Crystal & Symmetry & Functional & Result \\
\hline
NiPt2S4 & Fd-3m, cubic & r2SCAN & mean Bader basin volume (Ni) 13.5 Å³; mean Bader basin volume (Pt) 15.5 Å³; mean Bader basin volume (S) 18.3 Å³ \\
YCo4Sb2 & P42/mnm, tetragonal & r2SCAN & mean Bader basin volume (Y) 15.4 Å³; mean Bader basin volume (Co) 13.1 Å³; mean Bader basin volume (Sb) 24.2 Å³ \\
Sc3PbC & Pm-3m, cubic & r2SCAN & mean Bader basin volume (Sc) 11.8 Å³; mean Bader basin volume (Pb) 40.5 Å³; mean Bader basin volume (C) 18.1 Å³ \\
Mg2Rh5PtB2 & P4/mbm, tetragonal & r2SCAN & mean Bader basin volume (Mg) 5.5 Å³; mean Bader basin volume (Rh) 17.9 Å³; mean Bader basin volume (Pt) 17.7 Å³; mean Bader basin volume (B) 7.0 Å³ \\